Computed values

vdW-DF-cx gives Au₃Ti in Pmmn an E_f of -0.4 eV atom⁻¹.
optPBE-vdW gives FeRuZrSi in F4̄3m an E_f of -0.5 eV atom⁻¹.
GGA-PBEsol gives Sr₂Ba₂NaB₃N₆ in Fmmm an E_f of -1.1 eV atom⁻¹.
HSE gives HfZrTa6Ge4 in Amm2 (remark: doubtful: it includes the strain energy of another functional's geometry) an E_f of -0.5 eV atom⁻¹.
rev-vdW-DF2 gives Fe2S2ClI in Pmm2 an E_f of -0.5 eV atom⁻¹.
MACE-MPA-0 (machine-learned potential) gives Y₃Ba₇O₂ in Cmmm an E_f of -0.6 eV atom⁻¹.
GGA-PBEsol predicts that Al₃Lu₉O₂ in P3̄m1 has an E_f of -1.0 eV atom⁻¹.
r²SCAN-L predicts that CuAgCa₂As₂ in P6̄m2 (remark: doubtful: it includes the strain energy of another functional's geometry) has an E_f of -0.8 eV atom⁻¹.
GGA-PBEsol gives KNaLiNiO2 in I-4m2 an E_f of -1.1 eV atom⁻¹.
SevenNet-0 (machine-learned potential) gives Zn₅MgTe₆ in P3m1 an E_f of -0.6 eV atom⁻¹.
GGA-PBEsol predicts that Ta₂AlLaO₈ in P2 has an E_f of -3.1 eV atom⁻¹.
GGA-PBEsol predicts that Ni₄AgPt₃ in P2/m has an E_f of 0.0 eV atom⁻¹.
GGA-PBEsol gives Ni₃Cu₃Sc₅Mg in Imm2 an E_f of -0.3 eV atom⁻¹.
HSE predicts that LaPt2Ga2 in P4/nmm has an E_f of -1.1 eV atom⁻¹.
BEEF-vdW gives Al₈PtIrFe₆ in I4/mmm (remark: doubtful: it includes the strain energy of another functional's geometry) an E_f of -0.5 eV atom⁻¹.
BEEF-vdW predicts that TaRuCoPt in Pmmm has an E_f of -0.4 eV atom⁻¹.